First-principles data

r²SCAN+U run on EuNp(PO4)2 [P-1, #2] finished: ΔHf = -3.17 eV/atom